{"compound": "TiVMo2N4", "space_group": "P3m1", "system": "Mn substituting for V, 1 in 4", "method": "r2SCAN+rVV10", "remark": "doubtful: the cells may differ in a second way, such as a distortion that only some of them made, so their differences needn't come from the stated change", "D(E) averaged from about 0.4 eV below to about 0.4 eV above E_F [states/eV per atom]": 0.448}